First-principles data

Task: estimate the r²SCAN+rVV10 result for amorphous 38.1Ta2O5–28.4SiO2–11.2Al2O3–22.4TiO2 (mol%) (remark: a learned potential made the glass).
Answer: high-frequency dielectric constant 3.73 and static permittivity εs 13.8

Task: estimate the r²SCAN+rVV10 result for a-Si0.8Mg0.2O0.257N1.029 (remark: a learned potential made the glass).
Answer: high-frequency dielectric constant 3.76 and static permittivity εs 8.99

Q: What does r²SCAN+rVV10 give for amorphous Hf73La21Ti6 oxide (remark: a learned potential made the glass)?
A: The high-frequency dielectric constant is 4.34 and the static permittivity εs is 21.0.

Task: estimate the r²SCAN+rVV10 result for amorphous Nb35Al7Te58 oxide (remark: a learned potential made the glass).
Answer: high-frequency dielectric constant 4.43 and static permittivity εs 23.0

Task: estimate the r²SCAN+rVV10 result for amorphous 74.7SnO2–9.9In2O3–8.8WO3–6.6ZnO (mol%) (remark: a learned potential made the glass).
Answer: high-frequency dielectric constant 4.34 and static permittivity εs 16.4

Q: What does r²SCAN+rVV10 give for a-Ge26Se40Te34 (remark: a learned potential made the glass)?
A: The high-frequency dielectric constant is 9.68 and the static permittivity εs is 17.0.

Task: estimate the r²SCAN+rVV10 result for amorphous Ge37Si18Se45 (remark: a learned potential made the glass).
Answer: high-frequency dielectric constant 10.1 and static permittivity εs 14.6

Task: estimate the r²SCAN+rVV10 result for amorphous Zn79Ga13In8 oxide (remark: a learned potential made the glass).
Answer: high-frequency dielectric constant 4.18 and static permittivity εs 12.9

Task: estimate the r²SCAN+rVV10 result for amorphous 76.5TiO2–23.5Bi2O3 (mol%) (remark: a learned potential made the glass).
Answer: high-frequency dielectric constant 5.51 and static permittivity εs 35.1

Q: What does r²SCAN+rVV10 give for amorphous 35B2O3–57.1SiO2–7.9P2O5 (mol%) (remark: a learned potential made the glass)?
A: The high-frequency dielectric constant is 2.18 and the static permittivity εs is 3.84.

Task: estimate the r²SCAN+rVV10 result for a-Ge20In20Te60 (remark: a learned potential made the glass).
Answer: high-frequency dielectric constant 15.9 and static permittivity εs 29.2

Q: What does r²SCAN+rVV10 give for amorphous 65.2In2O3-26.1SnO2-8.7Ga2O3 (mol%) (remark: a learned potential made the glass)?
A: The high-frequency dielectric constant is 4.43 and the static permittivity εs is 16.6.

Task: estimate the r²SCAN+rVV10 result for amorphous Hf82Sc18 oxide (remark: a learned potential made the glass).
Answer: high-frequency dielectric constant 4.29 and static permittivity εs 20.4

Q: What does r²SCAN+rVV10 give for amorphous Si40La37Al23 oxide (remark: a learned potential made the glass)?
A: The high-frequency dielectric constant is 3.14 and the static permittivity εs is 12.3.

Task: estimate the r²SCAN+rVV10 result for amorphous 35.7Al2O3–19.4K2O–24.8SiO2–20.2SrO (mol%) (remark: a learned potential made the glass).
Answer: high-frequency dielectric constant 2.49 and static permittivity εs 7.74

Q: What does r²SCAN+rVV10 give for amorphous 55.1HfO2–36.8SrO–8.1La2O3 (mol%) (remark: a learned potential made the glass)?
A: The high-frequency dielectric constant is 3.78 and the static permittivity εs is 18.5.

Q: What does r²SCAN+rVV10 give for a-As18Ge14Ga6Se62 (remark: a learned potential made the glass)?
A: The high-frequency dielectric constant is 7.14 and the static permittivity εs is 11.1.

Task: estimate the r²SCAN+rVV10 result for amorphous 61.3Al2O3–19.4HfO2–19.4SiO2 (mol%) (remark: a learned potential made the glass).
Answer: high-frequency dielectric constant 2.97 and static permittivity εs 9.85

Q: What does r²SCAN+rVV10 give for a-Ge32Si29Te39 (remark: a learned potential made the glass)?
A: The high-frequency dielectric constant is 14.7 and the static permittivity εs is 20.4.

Task: estimate the r²SCAN+rVV10 result for amorphous 36.1Al2O3–63.9HfO2 (mol%) (remark: a learned potential made the glass).
Answer: high-frequency dielectric constant 3.63 and static permittivity εs 13.8

Q: What does r²SCAN+rVV10 give for amorphous 84.4TiO2–15.6Bi2O3 (mol%) (remark: a learned potential made the glass)?
A: The high-frequency dielectric constant is 5.53 and the static permittivity εs is 37.6.

Q: What does r²SCAN+rVV10 give for amorphous 66.3HfO2–28.4SiO2–5.3Ta2O5 (mol%) (remark: a learned potential made the glass)?
A: The high-frequency dielectric constant is 3.66 and the static permittivity εs is 13.0.

Task: estimate the r²SCAN+rVV10 result for amorphous 68.4SiO2–23.7Al2O3–7.9B2O3 (mol%) (remark: a learned potential made the glass).
Answer: high-frequency dielectric constant 2.30 and static permittivity εs 4.77

Q: What does r²SCAN+rVV10 give for amorphous 43.9Nb2O5–56.1ZrO2 (mol%) (remark: a learned potential made the glass)?
A: The high-frequency dielectric constant is 4.69 and the static permittivity εs is 24.3.

Task: estimate the r²SCAN+rVV10 result for amorphous H50B20N18C12 at 1.810 g/cm³ (remark: a learned potential made the glass; the glass is under strong stress).
Answer: high-frequency dielectric constant 3.60 and static permittivity εs 4.95

Task: estimate the r²SCAN+rVV10 result for amorphous In59Sn41 oxide (remark: a learned potential made the glass).
Answer: high-frequency dielectric constant 4.43 and static permittivity εs 16.1

Task: estimate the r²SCAN+rVV10 result for a-B60N27H8Si5 (2.475 g/cm3) (remark: a learned potential made the glass).
Answer: high-frequency dielectric constant 8.79 and static permittivity εs 12.4

Q: What does r²SCAN+rVV10 give for a-C50Si50 (2.539 g/cm3) (remark: a learned potential made the glass; the glass is under strong stress)?
A: The high-frequency dielectric constant is 7.95 and the static permittivity εs is 13.0.

Q: What does r²SCAN+rVV10 give for a-SiO1.43N0.38 (remark: a learned potential made the glass)?
A: The high-frequency dielectric constant is 2.43 and the static permittivity εs is 4.52.

Q: What does r²SCAN+rVV10 give for amorphous Ta64Nb27Si9 oxide (remark: a learned potential made the glass)?
A: The high-frequency dielectric constant is 4.22 and the static permittivity εs is 21.3.

Task: estimate the r²SCAN+rVV10 result for amorphous 68.4SiO2–23Al2O3–8.6B2O3 (mol%) (remark: a learned potential made the glass).
Answer: high-frequency dielectric constant 2.28 and static permittivity εs 4.73

Q: What does r²SCAN+rVV10 give for amorphous Zn80Al20 oxide (remark: a learned potential made the glass)?
A: The high-frequency dielectric constant is 3.79 and the static permittivity εs is 11.2.